Within PET-OMat-S (machine-learned potential), SnPb3Se2Te2 (010) (space group #8) (4.4 Å film) is found to have a surface energy of 0.16 J/m².

Within DFT-LDA, GaPt2Zr2 (100) (space group #15) (17.7 Å film) is found to have a work function of 3.67 eV.

Within r²SCAN, In-site Fe (Fe_{In}) (site 3 of 6) in In3PAs2 (space group #6) (4.17% Fe) is found to have a lattice constant a of 7.369 Å, a lattice constant b of 4.254 Å, a lattice constant c of 10.43 Å, a mean distance from the doped site to its 4 nearest neighbours of 2.428 Å and a change in volume per atom of -1.106 %.

Au-site Ni (Ni_{Au}) (site 1 of 3) in Au4MgSr2Ge3 (space group #115) (1 in 16) was studied in r²SCAN, where its substitution energy equals 0.22 eV.